Computed values

Au1 Hf2 Si2 in P4/mbm, #127 was studied in MACE-MPA-0 (machine-learned potential), where its K_0 equals 135 GPa.
Cr5 Pt3 in Cmmm, #65 was studied in PBEsol+DMFT, where its highest long-lived on-site d-electron moment in the paramagnetic (PM) phase equals 1.458 μB and its largest instantaneous d-shell magnetic moment equals 2.553 μB.
Ag2 K1 P1 Se4(100) surface in I-42m, #121 (6.8 Å thick film) was studied in r²SCAN, where its electron affinity χ equals 3.32 eV.
As5 In7 Sb1 Sn1 in P1, #1 (dopants far apart) was studied in r²SCAN, where its defect–defect interaction energy (negative if attractive) equals -0.048 eV.